Calculated properties

| formula | space group | system | theory | result | experimental value |
|---|---|---|---|---|---|
| CaMo3P (calcium molybdenum phosphide) | P-6m2 | - | DFT (r2SCAN) | density 6.41 g/cm³; energy above competing phases 710 meV/atom; cohesive energy 4.30 eV/atom; states at Fermi level 0.74 per eV per atom | - |
| Li2MgNiO4 (lithium magnesium nickel oxide) | I4/mmm | - | DFT (r2SCAN) | density 4.07 g/cm³; cohesive energy 4.42 eV/atom; states at Fermi level 0.409 per eV per atom | - |
| O5Sc2Se | P21/c | - | r2SCAN+rVV10 | density 3.89 g/cm³; energy above competing phases -17 meV/atom; cohesive energy 5.97 eV/atom | - |
| LiFeV2O7 (lithium iron vanadium oxide) | Cc | - | r2SCAN+U | density 3.21 g/cm³; energy above competing phases 11 meV/atom | - |
| CaGa5Si3 (calcium gallium silicide) | C2/m | spin-paired calculation | DFT (r2SCAN) | density 4.33 g/cm³; cohesive energy 3.57 eV/atom; states at Fermi level 0.159 per eV per atom | - |
| WCuSi2 (tungsten copper silicide) | P63/mmc | - | DFT (r2SCAN) | density 8.64 g/cm³; energy above competing phases 325 meV/atom; cohesive energy 5.21 eV/atom; states at Fermi level 0.67 per eV per atom | - |
| CoAu2Mo2Te5 (cobalt gold molybdenum telluride) | P21/m | - | r2SCAN+rVV10 | density 9.24 g/cm³; energy above competing phases 73 meV/atom; cohesive energy 3.85 eV/atom; states at Fermi level 0.13 per eV per atom | - |
| Ge2P4Si | C2/m | - | r2SCAN+rVV10 | density 3.24 g/cm³; energy above competing phases 30 meV/atom; cohesive energy 3.93 eV/atom | - |
| Fe3Rh3Pt2 | R-3m | - | DFT (r2SCAN) | density 13.06 g/cm³; energy above competing phases 51 meV/atom; cohesive energy 5.41 eV/atom; states at Fermi level 0.74 per eV per atom | - |
| CdClHO | P3m1 | - | r2SCAN+rVV10 | density 4.64 g/cm³; energy above competing phases 5 meV/atom; cohesive energy 3.28 eV/atom | - |
| Al2BGaN4 | Pc | - | DFT (r2SCAN) | density 3.97 g/cm³; cohesive energy 5.59 eV/atom | - |
| Mg2CoSe3 (magnesium cobalt selenide) | P-3m1 | - | r2SCAN+rVV10 | density 4.94 g/cm³; energy above competing phases 93 meV/atom; cohesive energy 3.78 eV/atom | - |
| ScHf2N (scandium hafnium nitride) | P63/mmc | - | DFT (r2SCAN) | density 10.02 g/cm³; energy above competing phases 56 meV/atom; cohesive energy 6.43 eV/atom; states at Fermi level 0.40 per eV per atom | - |
| Bi2AlO5 (bismuth aluminum oxide) | P1 | - | r2SCAN+rVV10 | density 8.46 g/cm³; energy above competing phases 53 meV/atom; cohesive energy 4.76 eV/atom | - |
| Cr3OsO6F2 | P2 | - | r2SCAN+rVV10 | density 6.58 g/cm³; cohesive energy 5.43 eV/atom | - |
| S6Sb2Si | P-4 | - | r2SCAN+rVV10 | density 3.35 g/cm³; energy above competing phases 32 meV/atom; cohesive energy 3.60 eV/atom | - |
| Be2CN2O | Fmm2 | - | r2SCAN+rVV10 | density 2.46 g/cm³; energy above competing phases 28 meV/atom; cohesive energy 6.06 eV/atom | - |
| InVO4 (indium vanadium oxide) | P21/m | spin-paired calculation | DFT (r2SCAN) | density 6.09 g/cm³; cohesive energy 5.15 eV/atom | InVO4 (phase not stated): density 4.61 g/cm³ (crystalline phase) |
| WZn3As4 (tungsten zinc arsenide) | P-1 | - | r2SCAN+rVV10 | density 7.64 g/cm³; energy above competing phases 110 meV/atom; cohesive energy 3.28 eV/atom; states at Fermi level 0.19 per eV per atom | - |
| RuV2O6 (ruthenium vanadium oxide) | P21/c | - | r2SCAN+U | density 5.47 g/cm³; energy above competing phases 16 meV/atom | - |
| Mn2Co3Ir | P-3m1 | - | DFT (r2SCAN) | density 10.62 g/cm³; energy above competing phases 44 meV/atom; cohesive energy 4.82 eV/atom; states at Fermi level 0.20 per eV per atom | - |
| AlB4C4Li | C2/m | - | DFT (r2SCAN) | density 2.34 g/cm³; energy above competing phases 56 meV/atom; cohesive energy 6.21 eV/atom | - |
| Nb7Al | Pm-3 | no spin | DFT (r2SCAN) | density 7.86 g/cm³; cohesive energy 6.19 eV/atom; states at Fermi level 0.90 per eV per atom | - |
| Br2C2Cd | R-3m | - | r2SCAN+D4 | density 4.39 g/cm³; energy above competing phases 27 meV/atom; states at Fermi level 0.01 per eV per atom | - |